[optB88-vdW//r2SCAN+rVV10] methylated amorphous SiO2 (a model of SiOCH), with 2.8 Si-CH3 and 1.4 OH per nm², reaction O-H* + RuCpEt(CO)2 → O-RuEt(CO)2* + CpH (RuCpEt(CO)2 = dicarbonyl(cyclopentadienyl)(ethyl)ruthenium) at a full inhibitor layer of (dimethylamino)trimethylsilane (bound by SiMe3(NMe2) + H* → SiC3H9* + C2H7N; 0.7 per nm²), 1.45 nm² cell (remark: not checked against measurements; one patch of a glass that a learned potential made; the slab may have a lower form): transition-state energy (relative to the separated reactants) = 0.74 eV, activation barrier (from the adsorbed state) = 1.57 eV, shift of the transition-state energy by the inhibitor (inhibited less uninhibited surface, each at its best site) = 0.47 eV, reaction energy (from the separated reactants to the adsorbed products) = 0.26 eV, reaction energy (from the separated reactants to the separated products) = 1.24 eV
[HSE06+rVV10 on r2SCAN+rVV10 geometries] lone Au atom on a free-standing graphene membrane with a divacancy, 4 of its perimeter carbon atoms being replaced by O (remark: not checked against measurements): barrier to pass through the sheet from where it lands = 2.60 eV
[transition-state theory on optB88-vdW//r2SCAN+rVV10] amorphous Al2O3 surface with an OH density of 7.2 nm⁻², reaction O-H* + MoCl5 → O-MoCl4* + HCl at a full inhibitor layer of butylphosphonic acid (bound by BuPO3H2 + OH* → PC4H10O3* + H2O; 5.4 per nm²), 1.11 nm² supercell, gas pressure 10 Pa (remark: not checked against measurements; from a constrained structure, not a true saddle; one patch of a glass that a learned potential made; the reference layer relaxed to a lower form; the slab has a lower form; with estimated vibrations): log10 of the rate constant of the reaction from the adsorbed state in s⁻¹ (400 °C) = -62.9
[PBEsol + non-self-consistent spin-orbit coupling on rescaled r2SCAN geometries] RhAl (space group Pm-3m) (remark: not checked against measurements): bulk ballistic conductance per area at 300 K (along [110]) = 0.422 ×10¹⁵ S/m²
[TASK] an O vacancy near the interface of amorphous Al2O3 on bixbyite In2O3(001), 0.0 Å into the bixbyite In2O3 from interface 1, at a site bonded to 1 Al + 2 In (remark: one site in one model; a metastable level in HSE06; not converged with the cell's size; the same calculation in HSE06 missed its lab check): transition level above valence band of bixbyite In2O3 (+2/+1) = 2.03 eV, transition level above valence band of bixbyite In2O3 (+1/0) = 1.30 eV
[PBEsol on HSE06 geometries] diamond cubic Si (space group Fd-3m), B on Si's site next to interstitial C, charge 0, spin 1/2, about C2v symmetry, nucleus: Si with 1 C at 1.87 Å and 3 Si at 2.34 to 2.44 Å, 1.87 Å from the atom with the most spin, mean of 2 alike (remark: the isotropic part lacks core polarization): isotropic ²⁹Si hyperfine coupling a = 16.2 MHz, axial ²⁹Si hyperfine coupling b (A∥ = a + 2b) = 0.09 MHz
[LAK on r2SCAN geometries] amorphous phase of In-Ga-Zn-O with 2:1:1 cation stoichiometry, O atom (bonded to 1 In, 1 Ga and 1 Zn; to 2 In, 1 Ga and 1 Zn without the defect; 3.42 Å from the defect) at an O vacancy holding one H (charge -1; as H on metal; the missing O was bonded to 1 In, 1 Ga and 1 Zn; nearest metals In at 2.2 Å, In at 2.6 Å, Ga at 3.3 Å, Zn at 3.6 Å and Ga at 3.8 Å) (remark: such values missed their lab check; a learned potential made the glass; it may ionize in a larger cell; metals trap two of the electrons, and in HSE06 such forms are almost never as stable as charge +1; includes a lasting rearrangement of the glass): quadrupole coupling C_Q of ¹⁷O = 3.20 MHz
[DFT-r2SCAN] O vacancy with 2 added H atoms near the amorphous Al2O3/amorphous In3GaZn2O8 interface, 0.4 Å from interface 1 on the amorphous In3GaZn2O8 side (remark: one site in one model; not checked against measurements): binding energy (positive if bound) relative to 2 free H atoms (charge 0 before and after) = 5.36 eV
[harmonic transition-state theory on rev-vdW-DF2] the reaction cyclo[C(CH3)(SiCl)CHCHCHCH]* → cyclo[C(CH3)(Si)CHCHCHCH]* + Cl* on Si-terminated PtSi(011) (axes b < a < c) (remark: this method missed its lab check on barriers; the surface itself rearranges): log10 of the forward rate constant in s⁻¹ (200 °C) = 9.9, log10 of the forward rate constant in s⁻¹ (300 °C) = 10.3, log10 of the forward rate constant in s⁻¹ (400 °C) = 10.7
[HISS] O-site vacancy in 1:1 In:Ga amorphous oxide (cation atomic ratio), mean over samples, Fermi level at the conduction band minimum, against ½O2 (remark: a learned potential made the glass; not checked against measurements): lowest formation energy plus long-range migration barrier (charge +2) = 4.47 eV
[ωB97M-V//ωB97X-D3(BJ)] gaseous Ni(OAc)2, name: bis(acetato)nickel (remark: a ground state's spin is unsure): change in the cation's energy on relaxing from the neutral's geometry = -1.09 eV, change in the anion's energy on relaxing from the neutral's geometry = -0.80 eV
[HSE06-D3//r2SCAN+rVV10] SiMe3(NMe2) adsorbed on bare monoclinic ZrO2(-111), coverage 0.75 per nm², intact (remark: not checked against measurements): adsorption energy (negative if bound) = -1.48 eV
[DFT-r2SCAN] a-InGaZnO4, Zn atom (bonded to 6 O; to 5 O without the defect; 3.24 Å from the defect) at an O vacancy (charge 0; the missing O was bonded to 1 In, 1 Ga and 2 Zn; nearest metals Ga at 1.7 Å, Zn at 1.8 Å, Zn at 2.3 Å, In at 2.4 Å and Zn at 3.2 Å) (remark: not checked against measurements; a learned potential made the glass; with the core hole its sign may differ): initial-state Zn 1s binding-energy shift (relative to its element's mean in the defect-free film) = -0.93 eV, initial-state Zn 1s binding-energy shift (relative to the same atom without the defect) = -0.39 eV
[harmonic transition-state theory on optB88-vdW//rev-vdW-DF2] AlH2I(a) → AlHI(a) + H(a) on the Al-terminated (110) face of Al3Ti (remark: the same calculation in rev-vdW-DF2 missed its lab check on barriers): log10 of the forward rate constant in s⁻¹ (200 °C) = 9.4, log10 of the forward rate constant in s⁻¹ (300 °C) = 10.1, log10 of the forward rate constant in s⁻¹ (400 °C) = 10.6, log10 of the backward rate constant in s⁻¹ (300 °C, per site at unit coverages) = 10.6, log10 of the reaction probability per collision from the gas (300 °C) = 0.0
[PBE0-D3(BJ)//ωB97X-D3(BJ)] gas-phase dissociative electron attachment e⁻ + CHCl=CHCl → CHClCH + Cl⁻, parent molecule: (Z)-1,2-dichloroethylene (remark: not checked against measurements): thermochemical threshold energy at 0 K = 0.51 eV
[transition-state theory with Eckart tunneling on ωB97M-V//ωB97X-D3(BJ)] gas-phase oxidative addition WCp2 + HCl → WHCp2Cl (remark: this method missed its lab check on rates; needs a change of spin, so may be far slower; overstated, as the saddle lies below the reactants; may be far slower at low pressure; strong spin-orbit coupling is left out): log10 of the reaction probability per collision (100 °C, triplet path, high-pressure limit) = -2.9, log10 of the reaction probability per collision (200 °C, triplet path, high-pressure limit) = -3.1, log10 of the reaction probability per collision (300 °C, triplet path, high-pressure limit) = -3.3, log10 of the reaction probability per collision (400 °C, triplet path, high-pressure limit) = -3.3
[B3LYP-D4/C-PCM] first activated complex in the rupture of the Ge-O bond of the GeO2 model cluster GeF3-OGe(OH)3 by the combined action of HF and H3O⁺ in aqueous medium, 3 further explicit waters, etchant at 1 mol/L, its parts already together, associative path; at this point: Ge-O forms: Ge-O distance (bond to the leaving group) = 1.715 Å, magnitude of the imaginary frequency = 78 cm-1, Ge-O distance (forming bond) = 3.459 Å, angle between the forming bond and the bond to the leaving group = 63 degrees
[ωB97X-D3(BJ)] gaseous GeMe3(CH2tBu)⁺, doublet, cation of: trimethyl(neopentyl)germane: Hirshfeld charge on the Ge atom = 0.52 e, Hirshfeld charge on each methyl ligand = 0.02 e, Hirshfeld charge on the neopentyl ligand = 0.41 e, Hirshfeld spin population on the Ge atom = 0.19, Hirshfeld spin population on each methyl ligand = 0.04, Hirshfeld spin population on the neopentyl ligand = 0.69
[DFT-r2SCAN] ZrO2:Sr (6.25 cat%) in the monoclinic P21/c phase with compensating V_O on 3.12% of sites, in-plane lattice fixed to the polar phase's (001) plane at 0% biaxial strain, most stable orientation of this phase, one Zr30Sr2O62 special quasirandom structure (remark: not checked against measurements): shortest edge of the pseudocubic cell = 5.079 Å, middle edge of the pseudocubic cell = 5.310 Å, longest edge of the pseudocubic cell = 5.346 Å
[r2SCAN molecular dynamics] β-Si3N4(0001) with 6.0 F and 6.0 NH per nm², recoil ejection of H from the surface, H atom 0.45 Å below the topmost atom, with 1 H-N bond to the surface, 5.455 eV recoil along the outward surface normal, 1.50 nm² cell, 0 K, single trajectory: rise of the H (at 1.8 fs) = 0.53 Å, rise of the H (at 4.46 fs) = 1.03 Å, rise of the H (at 10.15 fs) = 1.56 Å, rise of the H (at 16.85 fs) = 2.01 Å, rise of the H (at 24.91 fs) = 2.53 Å, rise of the H (at 33.11 fs) = 3.07 Å
[r2SCAN + T-matrix and Boltzmann transport] 4H-SiC, Sc incorporated on the Si sublattice, 4H, Si(k) site, q = -1, defect concentration 1×10²⁰ cm⁻³, T = 300 K, RTA, free-carrier scattering neglected (remark: this method missed its lab check on dopants that give free carriers; the defect's scattering is probably a little low): phonon frequency (below which 50% of the heat is carried) = 2.7 THz, phonon mean free path (below which 50% of the heat is carried) = 1400 nm
[harmonic transition-state theory on rev-vdW-DF2] reaction CH2CHCCH* + O* → CHCHCCH* + OH* on the Ru(10-15) surface (remark: this method missed its lab check on barriers): log10 of the forward rate constant in s⁻¹ (200 °C, per site at unit coverages) = -1.4, log10 of the forward rate constant in s⁻¹ (300 °C, per site at unit coverages) = 1.0, log10 of the forward rate constant in s⁻¹ (400 °C, per site at unit coverages) = 2.8, log10 of the backward rate constant in s⁻¹ (300 °C, per site at unit coverages) = 2.3
[ωB97M-V//ωB97X-D3(BJ)] reaction CF2Br⁺(g) → CFBr⁺(g) + F(g) (remark: not checked against measurements): dissociation energy at 0 K = 5.57 eV
[ωB97M-V//ωB97X-D3(BJ)] the gas-phase dissociative ionization e⁻ + AlBr3(CO) → AlBr2(CO) + Br⁺ + 2 e⁻ (remark: not checked against measurements): thermochemical threshold energy at 0 K = 15.98 eV
[RPBE//rev-vdW-DF2] O2 on Ir(111) in the presence of preadsorbed EtCp (1.9 ligands/nm²), slab cell with a surface area of 1.61 nm² (remark: the same calculation in rev-vdW-DF2 missed its lab check on clean surfaces): adsorption energy (negative if bound) = -1.05 eV
[r2SCAN+rVV10] single C adatom on bare Ti-terminated TiN(111) (remark: this method missed its lab check on barriers; the program warned about an electronic state; the slab's magnetism may be an artefact): hopping diffusion barrier in the easiest direction = 0.961 eV
[DFT-PBEsol] Fe at the Σ9 symmetric tilt boundary with GB plane (114) and tilt axis [1-10] in bcc Mo, one solute per 0.84 nm² of boundary area (remark: the same calculation in r2SCAN missed its lab check): segregation energy from a substitutional site in bulk Mo (negative if bound) (most stable site) = -1.22 eV
[HSE06//r2SCAN+rVV10] amorphous HfO2 with 6.7 OH per nm², after replacing 3.3 OH per nm² by F, reaction OH(surface) + 1/2 F2(g) → F(surface) + 1/2 O2(g) + 1/2 H2(g), 1.20 nm² cell (remark: not checked against measurements; a rebuilt layer, which a real surface needn't reach; one patch of a glass that a learned potential made): mean reaction energy (from zero up to this coverage) = -0.87 eV
[r2SCAN+rVV10//rev-vdW-DF2] Ti(C2H4)F3(ads) → TiF3(ads) + C2H4(ads) on γ-TiAl(110) with Al termination (remark: this method puts whole depositions too far uphill; the energy of spin polarization is rev-vdW-DF2's; the slab's lower magnetic state isn't used): reaction energy (each species adsorbed separately) = 0.74 eV
[DLPNO-CCSD(T)/CBS//B3LYP-D4 plus ωB97M-V/SMD solvation] breaking of the boron–oxygen bond of B(OH)2–OSi(OH)3, a molecular model of borosilicate glass, by HF together with the H3O⁺ ion in water, associative mechanism, 3 additional explicit waters, preformed etchant complex at 1 mol/L (remark: this method missed its lab check; in ωB97M-V/SMD it lies below a neighboring minimum, so is no barrier from that side): Gibbs energy of the second transition state relative to the separated reactants (H transfer, 25 °C) = 14.8 kJ/mol
[DFT-PBEsol] PtCd (space group P4/mmm): lattice constant a = 2.9443 Å, lattice constant c = 3.8372 Å
[rev-vdW-DF2//r2SCAN+rVV10] bulk Co (space group P63/mmc), etch reaction Co(s) + 2 CO(g) → Co(CO)2(g) (remark: only r2SCAN+rVV10 has a lab check's verdict): overall reaction energy per atom removed = 0.99 eV